First-principles data

formula; space group; method; result
tetragonal CuFr2Cl5; I4mm; r²SCAN+rVV10; m_n* parallel to the (001) plane 5.3 m_e
triclinic NH4Fe(SO4)2·2H2O; P1; r²SCAN+U+rVV10; effective electron mass in the a direction 10 m_e
monoclinic Mn2SO6H2; C2/c; r²SCAN+U; "effective electron mass m*_e (∥ [10−1]) 0.51 m_e; effective mass of electrons in the plane perpendicular to that direction 0.49 m_e"
Mg2ScCr3Se8; R-3m; r²SCAN; "m_n* parallel to the (001) plane 0.98 m_e; electron effective mass m_e* along the c direction 6.7 m_e"